Computed values

InGaZnO₄ (amorphous, quench rate = 270 K/ps), O atom (bonded to 2 In and 1 Ga; to 2 In, 1 Ga and 1 Zn without the defect; 3.46 Å from the defect) at interstitial H (charge +1; as a hydroxyl; nearest metals Zn at 2.6 Å, Zn at 2.6 Å, Zn at 2.7 Å, In at 2.9 Å and Ga at 3.1 Å)
functional: r²SCAN
remark: not checked against measurements; a learned potential made the glass; without the cell's charged background, about 0.2 eV higher per unit of positive charge; with the core hole its sign may differ
initial-state O 1s binding-energy shift (relative to its element's mean in the defect-free film): -0.28 eV
initial-state O 1s binding-energy shift (relative to the same atom without the defect): -0.21 eV